Task: estimate the r2SCAN with HSE06 band edges result for O replacing F (OF) in Na4AgF5 (space group Immm) (2d position, fractional coordinates 0.5, 0, 0.5) (remark: further charges may be stable).
Answer: unpaired electrons (charge 0) 1 and unpaired electrons (charge -1) 0.00

Q: What does DD-RSH-CAM give for Si on Ga's site in Ga2AlN3 (space group Imm2)?
A: The transition level above valence band (+1/0) is 4.29 eV and the transition level below conduction band (+1/0) is 0.04 eV.

Task: estimate the r2SCAN with HSE06 band edges result for Ga on Na's site in Na8Ga2O7 (space group P21/c) (site 4e at -0.0 0.23 0.13, in the growth that favours it most).
Answer: formation energy with Fermi level at valence band top (charge +2) -4.64 eV and formation energy with Fermi level at valence band top (charge 0) 1.67 eV

Q: What does r2SCAN with HSE06 band edges give for Sn replacing In (SnIn) in InAlO3 (space group P63/mmc) (in the growth environment that most promotes this defect) (remark: further charges may be stable)?
A: The formation energy with Fermi level at valence band top (charge +1) is -2.88 eV and the formation energy with Fermi level at valence band top (charge -1) is 5.99 eV.

Q: What does r2SCAN+rVV10 give for a neutral Ge vacancy (VGe) in γ-Sr2GeSe4 (Ge-rich limit) (remark: ends as Se on Ge's site beside a vacancy of Se)?
A: The defect formation energy is 3.2 eV.

Q: What does hybrid DFT (HSE06) give for the (10-10) surface of NaNd3GeS7 (space group P63) (terminated by a half-occupied layer of Na, with S beneath, from the bulk band edges) (remark: 4f levels left out)?
A: The electron affinity is 1.7 eV.

Task: estimate the hybrid DFT (HSE06) result for an O self-interstitial (O(i)) in fergusonite YTaO4 (space group C2/c) (remark: further charges may be stable).
Answer: transition level above valence band (+2/0) 0.81 eV, transition level below conduction band (+2/0) 4.90 eV, transition level above valence band (0/-2) 2.87 eV and transition level below conduction band (0/-2) 2.84 eV

Task: estimate the DFT (r2SCAN) result for a neutral Ca vacancy in Ba3CaIr2O9 (space group C2/c) (Ca-rich).
Answer: unrelaxed formation energy 7.65 eV and change of net moment 0.0 μB

Q: What does r2SCAN+rVV10 give for the (10-10) surface of Mn3Cr2Te8 (space group P-3m1) (ending in half a plane of Te over 2 Te and MnCr2)?
A: The work function is 5.2 eV.

Task: estimate the r2SCAN+rVV10 with HSE06 band edges result for a Se vacancy (VSe) in WMoTe2Se2 (space group P-6m2) (remark: further charges may be stable).
Answer: zero phonon line (hole capture at charge -1) 0.85 eV, relaxation energy (hole capture at charge -1) 0.12 eV, mean phonon energy (hole capture at charge -1) 15 meV, lower bound on the Huang Rhys factor (hole capture at charge -1) 8.1, classical barrier to nonradiative capture (hole capture at charge -1) 1.08 eV and emission peak if radiative (hole capture at charge -1) 0.73 eV

Task: estimate the DFT (r2SCAN) result for the (20-1) surface of Ca3Ag2In4 (space group C2/m) (Ag-terminated, with Ca beneath).
Answer: work function 3.6 eV

Q: What does r2SCAN with HSE06 band edges give for Al replacing Mg (AlMg) in MgHgZn2S4 (space group I-42m) (in the growth environment that most promotes this defect)?
A: The formation energy with Fermi level in mid gap is -0.15 eV.